First-principles data

Formula  Symmetry  Case  Functional  Remark  Result
TaNbC2  P-6m2, No. 187  -  DFT-r2SCAN  -  density of states within about 0.2 eV of the Fermi level 0.815 states/eV per atom
Ge4SSe2Te  Pm, No. 6  -  LDA+SOC  doubtful  mean electron effective mass 0.24 electron masses
GaNbO4  P-4m2  -  DFT-PBE  -  calculated band gap 2.39 eV
WMoS2Se2  -  nanosheet  DFT-PBE  -  lattice constant a 3.249 Å; lattice constant b 5.628 Å; mean distance to the nearest neighbour 2.458 Å; height between the outermost atoms 3.382 Å
ThSbTe  P4/nmm, No. 129  (001) plane strained biaxially by +0.5%  DFT-r2SCAN  -  density of states within about 0.2 eV of the Fermi level 0.395 states/eV per atom; energy relative to the unstrained cell 0.464 meV/atom; mean in-plane stress, positive in tension 0.561 GPa
Cd2ZnCl6  C2/m, No. 12  under biaxial strain of +1.6% in the (010) plane, other dimensions fixed  PBE+D3(BJ)  -  mean electron effective mass 0.39 electron masses
GeBiSbTe4  -  nanosheet, biaxial in-plane strain ε = +3%  GLLB-SC  -  mean electron effective mass 0.11 electron masses
EuCo10Si2  P4/nmm, No. 129  -  PBE+U  -  net magnetic moment 0.45 μB per atom